An O atom (bonded to 2 In and 1 Ga; to 2 In and 2 Ga without the defect; 3.96 Å from the defect) at an O vacancy holding two H (charge +2; as one H on metal and a hydroxyl; the missing O was bonded to 1 In, 1 Ga and 1 Zn; nearest metals Ga at 1.6 Å, Zn at 2.0 Å, Zn at 3.0 Å, In at 3.0 Å and In at 3.6 Å) in amorphous InGaZnO4 of low density (5.24 g/cm³) was studied in r2SCAN (remark: not checked against measurements; a learned potential made the glass; without the cell's charged background, about 0.2 eV higher per unit of positive charge; with the core hole its sign may differ), where its initial-state ΔBE(O 1s) vs. the O mean in the defect-free film equals 0.10 eV and its O 1s binding energy shift in the initial-state approximation, relative to the same atom without the defect equals -0.10 eV.